PBEsol ΔSCF on r2SCAN+rVV10 geometries run on Mo(110) with one threefold-site O atom per two top-layer Mo atoms (2×1 periodicity), C atom (in C3H7Cl2Si; bonded to 2 H, C and Si) of reacted Si(nPr)Cl3 (split into C3H7Cl2Si (on O) and Cl (on Mo)), coverage 0.89 per nm² (remark: not checked against measurements; other products may be lower) finished: core-level C 1s binding-energy shift (relative to C bonded to 2 H, C and Si in gaseous Si(nPr)Cl3, after adding the adsorbate-free surface's work function) = -1.01 eV
RPBE ΔSCF on r2SCAN+rVV10 geometries run on bare NiSi(010), in the setting Pnma, whose b is the shortest axis, C atom (in C5MoO5; bonded to O and Mo; one of 5 alike) of reacted Mo(CO)6 (split into C5MoO5 (on Ni and Si) and CO (on Ni)), coverage 0.89 per nm² (remark: not checked against measurements; the thin slab distorts; the surface is metastable, as it has a lower form; other products may be lower) finished: C 1s core-level shift (work function of the adsorbate-free surface added) with respect to C bound to O and Mo in gaseous molybdenum hexacarbonyl = -2.53 eV
r2SCAN ΔSCF on r2SCAN+rVV10 geometries run on a-HfO2 (6.7 OH/nm²), C atom (bonded to O and 2 C, and to O of the surface) of intact adsorbed hexafluoroacetylacetone (enol), coverage 0.84 per nm² (remark: not checked against measurements; one small patch, and a learned potential made the glass; at best metastable, as a reacted form is lower; a bond of the surface opens) finished: C 1s core-level shift vs. gas-phase hexafluoroacetylacetone (reference C bonded to O and 2 C, 1.31, 1.36 and 1.52 Å from its non-H neighbours) = -0.81 eV, initial-state part of the C 1s shift (relative to C bonded to O and 2 C in gaseous Hhfac, 1.31, 1.36 and 1.52 Å from its heavy neighbours) = 0.18 eV, final-state (screening) part of the C 1s shift (relative to C bonded to O and 2 C in gaseous Hhfac, 1.31, 1.36 and 1.52 Å from its heavy neighbours) = -0.99 eV
RPBE ΔSCF on r2SCAN+rVV10 geometries run on pristine Ru(0001), C atom (in C2H6N; bonded to 3 H and N; one of 2 alike) of the adsorbed product of the step SiMe3(NMe2) → SiMe3* + NMe2*, coverage 0.99 per nm² (remark: not checked against measurements; the product may have lower forms) finished: C 1s binding energy plus the adsorbate-free surface's work function, minus the 1s binding energy of C bonded to 3 H and one N in gas-phase Me3SiNMe2 = -1.14 eV
PBEsol ΔSCF on r2SCAN+rVV10 geometries run on a-SiO2 (4.1 OH/nm²), C atom (in a molecule with no bond to the surface; bonded to 3 H and O) of intact adsorbed SiMe3(OMe), coverage 0.69 per nm² (remark: not checked against measurements; one small patch, and a learned potential made the glass; the surface is metastable, as it has a lower form) finished: core-level C 1s binding-energy shift (relative to C bonded to 3 H and O in gaseous SiMe3(OMe)) = -0.45 eV
r2SCAN ΔSCF on r2SCAN+rVV10 geometries run on bare RuAl(110), C atom (bonded to H and 2 C, and to Ru of the surface; one of 2 alike) of intact adsorbed thiophene, coverage 1.00 per nm² (remark: not checked against measurements; at best metastable, as a reacted form is lower) finished: core-level C 1s binding-energy shift (relative to C bonded to H and 2 C in gaseous thiophene, after adding the adsorbate-free surface's work function) = -1.58 eV, initial-state part of the C 1s shift (relative to C bonded to H and 2 C in gaseous thiophene, after adding the adsorbate-free surface's work function) = 1.40 eV, final-state (screening) part of the C 1s shift (relative to C bonded to H and 2 C in gaseous thiophene, after adding the adsorbate-free surface's work function) = -2.98 eV
RPBE ΔSCF on r2SCAN+rVV10 geometries run on p(2×2)-O/Ir(111) (0.25 ML, fcc hollow), C atom (in CH3Ga; bonded to 3 H and Ga) of reacted GaMe3 (split into CH3Ga (on Ir) and 2 × CH3 (on Ir)), coverage 0.98 per nm² (remark: not checked against measurements; other products may be lower) finished: C 1s core-level shift relative to C bonded to 3 H and Ga in gas-phase GaMe3, with the work function of the adsorbate-free surface added = -0.29 eV
r2SCAN ΔSCF on r2SCAN+rVV10 geometries run on pristine Cu(111), C atom (bonded to 2 H, O and C; one of 2 alike) of intact adsorbed ethylene glycol, coverage 1.14 per nm² (remark: not checked against measurements) finished: core-level C 1s binding-energy shift (relative to C bonded to 2 H, O and C in gaseous glycol, after adding the adsorbate-free surface's work function) = -1.51 eV, initial-state part of the C 1s shift (relative to C bonded to 2 H, O and C in gaseous glycol, after adding the adsorbate-free surface's work function) = 0.91 eV, final-state (screening) part of the C 1s shift (relative to C bonded to 2 H, O and C in gaseous glycol, after adding the adsorbate-free surface's work function) = -2.42 eV
HSE06 ΔSCF run on model 4 of SiO2 on polar 4H-SiC surfaces, C atom (bonded to 4 Si at 1.83 to 1.91 Å; 2.7 Å from the defect's centre; 1.4 Å into the 4H-SiC from the interface at the Si face (0001) of 4H-SiC) at a C dangling bond (backed by three Si, a C adatom on the hollow site) (charge -1; 0.4 Å into the amorphous SiO2 from the interface at the Si face (0001) of 4H-SiC) in a stack (remark: atoms' shifts narrowly missed their lab check; one small model of the interface) finished: EB(C 1s, with defect) − EB(C 1s, same atom without defect) = -0.73 eV
PBEsol ΔSCF on r2SCAN geometries run on 4H-SiC [No. 186], Mo substitutional on Si (Mo_{Si}), 4H polytype, charge +2, on the Si site with 4 C at 1.89 to 1.90 Å, atom: C with 3 Si at 1.93 to 1.94 Å and 1 Mo at 1.94 Å, 1.9 Å from the defect (remark: such values missed their lab check) finished: C 1s binding energy shift with respect to the corresponding site in the pristine bulk = 1.22 eV, C 1s core-level binding energy shift relative to the average over C sites in the perfect crystal = 1.20 eV
r2SCAN ΔSCF on r2SCAN+rVV10 geometries run on pristine Rh(111), C atom (bonded to H and 2 C, and to Rh of the surface; one of 6 alike) of intact adsorbed benzene, coverage 1.01 per nm² (remark: not checked against measurements) finished: core-level C 1s binding-energy shift (relative to C bonded to H and 2 C in gaseous C6H6, after adding the adsorbate-free surface's work function) = -0.88 eV, initial-state part of the C 1s shift (relative to C bonded to H and 2 C in gaseous C6H6, after adding the adsorbate-free surface's work function) = 1.95 eV, final-state (screening) part of the C 1s shift (relative to C bonded to H and 2 C in gaseous C6H6, after adding the adsorbate-free surface's work function) = -2.83 eV
r2SCAN ΔSCF on r2SCAN+rVV10 geometries run on clean α-Al2O3(0001), C atom (in C4H10AlO; bonded to 3 H and Al, and to Al of the surface) of reacted AlMe2(OiPr) (split into C4H10AlO (on Al and O) and CH3 (on Al)), coverage 0.73 per nm² (remark: not checked against measurements; other products may be lower) finished: C 1s XPS chemical shift vs. gas-phase DMAI (its C bonded to 3 H and Al) = 0.14 eV, initial-state part of the C 1s shift (relative to C bonded to 3 H and Al in gaseous AlMe2(OiPr)) = 1.20 eV, final-state (screening) part of the C 1s shift (relative to C bonded to 3 H and Al in gaseous AlMe2(OiPr)) = -1.06 eV